* a free-standing (110) film of 8 cation layers cut from monoclinic (P21/c) ZrO2, with 4 H2O taken up on each face per 39 Å² cell: one-shot HSE06 on r²SCAN+rVV10 orbitals and geometries (remark: not checked against measurements; some molecules are loosely bound and turn easily; sensitive to the arrangement of H) change in ionisation energy from the bare film (from the bulk band edge, mean of both faces) 0.72 eV
* isolated slab with 8 metal-atom layers built from bulk P21/c HfO2 in the (110) orientation, after adsorption of 2 H2O per 38 Å² on each of the two surfaces: one-shot HSE06 on r²SCAN+rVV10 orbitals and geometries (remark: not checked against measurements; sensitive to the arrangement of H) change in ionisation energy from the bare film (from the bulk band edge, mean of both faces) -0.46 eV
* isolated slab with 6 metal-atom layers built from bulk P21/c Hf0.5Zr0.5O2 in the (001) orientation, Hf and Zr on alternating planes, each surface covered with 2 H2O per 27 Å² cell: one-shot HSE06 on r²SCAN+rVV10 orbitals and geometries (remark: not checked against measurements; sensitive to the arrangement of H) change in ionisation energy from the bare film (from the bulk band edge, mean of both faces) -1.34 eV